Calculated properties

## ThSiTe (space group I4/mmm)
r2SCAN+rVV10, harmonic results
lowest optical phonon at Γ (negative if imaginary) by r2SCAN: -199 cm⁻¹
highest phonon at Γ without the LO shift by r2SCAN: 304 cm⁻¹
lowest phonon among the waves that double the cell (negative if imaginary) by r2SCAN: -194 cm⁻¹
most imaginary phonon (negative, or 0 if there is none) by r2SCAN: -199 cm⁻¹
top of the phonon spectrum by r2SCAN: 304 cm⁻¹